First-principles data

Formula	Space group	Case	Functional	Longest distance from Zn to its first shell of neighbours [Å]	Change in volume [%]
BaSr2Zn3O6	C2	at 1.5 GPa	r²SCAN	2.018	-1.493